DFT results

Compound; Symmetry; System; Theory; E_f [eV]
Ba3RhZn3; Cmcm; neutral Zn vacancy, Zn-rich; r2SCAN; 0.3
Li2ZrTeO6; #146; neutral O vacancy defect, O-rich; r2SCAN; 3.1
ordered Cd0.125Zn0.875Se; #216; neutral Zn vacancy defect, Zn-rich; r2SCAN; 3.7
LaGaTe2; #11; neutral Ga vacancy defect, Ga-rich; r2SCAN; 0.8
AlSiCN; #156; neutral N vacancy defect, N-rich; r2SCAN; 6.2
Mg2CdTe3; #9; neutral Cd vacancy defect, Cd-rich; r2SCAN+rVV10; 3.4
CaPd5As2; #71; neutral Ca vacancy defect, Ca-rich; r2SCAN; 3.4
SrLaNiRuO6; #7; neutral O vacancy defect, O-rich; r2SCAN; 3.9
Mg2Ru3O8; C2/m; neutral O vacancy, O-rich; r2SCAN; 3.0
In2GeTe; #122; neutral Te vacancy defect, Te-rich; r2SCAN+rVV10; 2.9
LaRhIn2; Cmcm; neutral La vacancy, La-rich; r2SCAN; 2.7
ScTi2N2; #166; neutral N vacancy defect, N-rich; r2SCAN; 4.6
NiAgSn2; #164; neutral Sn vacancy defect, Sn-rich; r2SCAN; 2.0
AgAl3As2Te2; P-4m2; neutral Al vacancy, Al-rich; r2SCAN; 2.9
MnGa2F6; #15; neutral Ga vacancy defect, Ga-rich; r2SCAN; 3.1
AlTiN2; #166; neutral N vacancy defect, N-rich; r2SCAN; 4.0
half-Heusler MgPtSb; -; neutral Mg vacancy defect, Mg-rich; r2SCAN; 2.4
Ag2MgSiS4; #121; neutral S vacancy defect, S-rich; r2SCAN+rVV10; 2.6
Cu2HgGeTeSe3; #8; neutral Cu vacancy defect, Cu-rich; r2SCAN+rVV10; 0.3
InGaSiTeSe; #156; neutral Se vacancy defect, Se-rich; r2SCAN; 2.5
ordered ZnTe0.8Se0.2; #82; neutral Se vacancy defect, Se-rich; r2SCAN+rVV10; 3.9
CuP2 (copper diphosphide); #14; neutral Cu vacancy defect, Cu-rich; r2SCAN; 0.9
Cs4Na3CaAu8; #6; neutral Na vacancy defect, Na-rich; r2SCAN; 1.0
baddeleyite-type hafnium dioxide; -; neutral Hf vacancy defect, Hf-rich; r2SCAN; 15.5
Ba2Ni2CuN2; #64; neutral N vacancy defect, N-rich; r2SCAN; 2.4
Zr3O3N2; #63; neutral N vacancy defect, N-rich; r2SCAN; 4.6
ordered In0.5Al0.5Sb; #115; neutral In vacancy defect, In-rich; r2SCAN+rVV10; 2.8
Pd2AuGa; #123; neutral Ga vacancy defect, Ga-rich; r2SCAN+rVV10; 1.6
ZnBeSe2; #122; neutral Se vacancy defect, Se-rich; r2SCAN; 3.9
thenardite-type cadmium orthosilicate; -; neutral Cd vacancy defect, Cd-rich; r2SCAN; 5.9
Ca2BeN2; #14; neutral Be vacancy defect, Be-rich; r2SCAN; 4.5
Cs2HgTe; Fm-3m; neutral Te vacancy, Te-rich; r2SCANh; 3.7